Calculations on WHf5Cr2N8 (space group Cm) with HSE (remark: not the ground state) yield a maximum site-projected spin moment of 2.221 Bohr magnetons.
Calculations on Na5MnO4 (space group Pmn2_1) (FM state) with HSEsol yield a maximum site-projected spin moment of 3.608 Bohr magnetons.
With GGA-PBEsol, we obtain for SnSi3O8 (space group P2/m) (+1.6% biaxial strain in the (001) plane) a me* of 0.38 m_e.
Calculations on spinel disodium molybdate (-0.5% [001] uniaxial strain) with r²SCAN yield a lowest ω_opt(Γ) (< 0 if imaginary) of 121.3 cm⁻¹, an average ε∞ of 2.809, a n_avg (long-wavelength limit, mean over directions) of 1.676 and a Δn (ne − no) of -0.003. In the lab, unstrained Na2MoO4 (Fd-3m) shows a refractive index of 1.714.